Ge1 O6 Si1 Sn1 [P1], ε_biax = -3% in the (001) plane by DFT-PBE -> energy difference ΔE with respect to the unstrained lattice 4.986 meV per atom, average in-plane stress (tensile positive) -1.816 GPa
tantalum sulfide TaS2 [P6_3/mmc], lattice parameters set to TaSe2 values by vdW-DF-C09 -> average DOS within approximately ±0.2 eV of the Fermi level 0.844 states/eV per atom
Pt4GeSi3 [Pm] by DFT-PBEsol -> average DOS within approximately ±0.2 eV of the Fermi level 0.231 states/eV per atom
intermetallic FeCo3 [P4/mmm], ε_biax = +2% in the (001) plane by DFT-PBEsol -> volume per atom 10.8 Å3/atom
ordered Mo0.5W0.5STe [P-6m2], ε_biax = +0.75% in the (0001) plane by MACE-MPA-0+D3(BJ) (machine-learned potential) -> lowest zone-center optical phonon frequency (negative if imaginary) 15.68 cm⁻¹
lead zinc nitride PbZn2N2 [P-3m1] by DFT-PBE (remark: without LO-TO splitting) -> highest optical phonon frequency at Γ 347 cm⁻¹
intermetallic MgY4ScFe2 [R-3m] by DFT-PBE -> average DOS within approximately ±0.2 eV of the Fermi level 1.601 states/eV per atom, spin polarization P close to the Fermi level -43.42 %, max. atomic spin moment m_s 2.271 Bohr magnetons
sodium cobalt gallium oxide Na2CoGaO4 [P-3m1], at p = 15 GPa by DFT-PBE -> volume per atom 9.3 Å3/atom